Formula & System & Theory & Remark & Result \\
\hline
reaction Rh(EtCp)(CO)2* → Rh(CO)2* + (EtCp)* on Rh(111) & - & RPBE//rev-vdW-DF2 & this method puts whole depositions too far uphill & reaction energy (each species adsorbed separately) -0.05 eV \\
gas-phase dissociation MoCpH2 → MoCpH + H & - & CCSD(T)//ωB97X-D3(BJ) & not checked against measurements; a ground state's spin is unsure & bond dissociation energy at 0 K 2.74 eV \\
Ta4/MoS$_2$ monolayer, freestanding, with 1 in 16 top S atoms vacant & - & r2SCAN+rVV10 & this method missed its lab check; reactions weren't searched for, so a lower one may exist & energy of a form that breaks surface bonds, relative to the lowest intact form -3.75 eV \\
SiH$_2$OC(CH$_3$)(CHC(CH$_3$)(O)) adsorbate on Cu(111) & - & rev-vdW-DF2 & this method missed its lab check & formation energy (against CH4(g), H2O(g), SiH4(g) and H2(g)) 4.10 eV \\
CH$_3$OH(ads) → CH$_3$(ads) + OH(ads) on NiSi$_2$(111) with Si termination & - & RPBE//rev-vdW-DF2 & - & activation barrier from the adsorbed reactant 0.82 eV; energy of the transition state relative to the gas-phase reactant 0.85 eV \\
α-alumina & Ni-on-Al substitution, charge-state-specific ground-state geometry & HSE06 & the supercell may bias an open shell's anisotropy; not checked against measurements & slope of the formation energy with tensile biaxial strain in the (001) plane (charge -1, Fermi level at the valence band top) -205 meV/%; slope of the formation energy with tensile strain under uniaxial stress along [100] (charge -1, Fermi level at the valence band top) -72 meV/% \\
SiO$_2$ on (11$\bar{2}$0) 4H-SiC & Si atom (bonded to 3 O at 1.62 to 1.63 Å and 1 Si at 2.46 Å; 1.3 Å from the defect's centre; 4.5 Å into the amorphous SiO2 from the interface) at an O vacancy (charge 0; 4.0 Å into the amorphous SiO2 from the interface) in a stack & HSE06 ΔSCF & atoms' shifts narrowly missed their lab check; one small model of the interface; the frozen core made Si's shifts 12% too large in test molecules & core-level Si 2p binding-energy shift (relative to the same atom without the defect) -0.65 eV \\
dissociative electron attachment to gas-phase Ru(CO)$_2$ producing Ru(CO)⁻ and CO & - & r2SCAN-D4//ωB97X-D3(BJ) & not checked against measurements & thermochemical threshold energy at 0 K 0.86 eV \\
the reaction acac* → CH3C(O)CHC(CH2)O* + H* on Si-terminated PtSi(011) (axes b < a < c) & acac: acetylacetonate & RPBE//rev-vdW-DF2 & not checked against measurements & reaction energy (each species adsorbed separately) -0.26 eV \\
bare Ge(100) in the p(2×2) buckled-dimer reconstruction & C atom (in C2H6N; bonded to 3 H and N; one of 2 alike) of the adsorbed product of the step Hf(NMe2)4 → Hf(NMe2)3* + NMe2*, θ = 0.78 nm⁻² & HSE06 ΔSCF on r2SCAN+rVV10 geometries & its lab check passed, but had no case like this; the product may have lower forms & core-level C 1s binding energy (from the vacuum level of the adsorbate-free surface, calibrated to one measured line) 289.99 eV \\
amorphous phase of InGaZnO$_4$ (3 K/ps quench) & O atom (bonded to 1 In, 1 Ga and 2 Zn; to 1 Ga and 2 Zn without the defect; 3.94 Å from the defect) at an O vacancy (charge 0; the missing O was bonded to 3 Ga; nearest metals Ga at 1.7 Å, Ga at 1.9 Å, Ga at 2.4 Å, Ga at 2.8 Å and Zn at 3.3 Å) & r2SCAN & not checked against measurements; a learned potential made the glass; with the core hole its sign may differ & initial-state O 1s binding-energy shift (relative to its element's mean in the defect-free film) -0.41 eV; initial-state O 1s binding-energy shift (relative to the same atom without the defect) -0.14 eV \\
the gas-phase dissociation SiF2(OMe)⁺ → SiF2⁺ + OCH3 & - & ωB97M-V//ωB97X-D3(BJ) & not checked against measurements & dissociation energy at 0 K 5.65 eV \\